Computed values

ZnTe (zinc telluride) (P-3m1, no. 164) by r²SCAN+rVV10 => magnetic moment 0.00 Bohr magnetons per atom
CeFe2B6 (Immm) by DFT (PBE) => magnetic moment 0.00 Bohr magnetons per atom
Mn2O3Pb (C2/c, no. 15) by r²SCAN+U => magnetic moment 0.00 Bohr magnetons per atom
B2 TiRu (Pm-3m) by r2SCAN meta-GGA => magnetic moment 0.00 Bohr magnetons per atom
RhP3 (rhodium triphosphide) (Im-3, no. 204) by DFT (PBE) => magnetic moment 0.00 Bohr magnetons per atom
Cu3O4 (C2/m, no. 12) by r²SCAN+rVV10 (remark: the magnetic order is undecided) => magnetic moment 0.14 Bohr magnetons per atom
PtC6BiTe (P3m1) by r²SCAN+rVV10 => magnetic moment 0.00 Bohr magnetons per atom
NaAl(SO4)2 (anhydrous sodium alum) (C2/m, no. 12) by HSE06 hybrid DFT => magnetic moment 0.00 Bohr magnetons per atom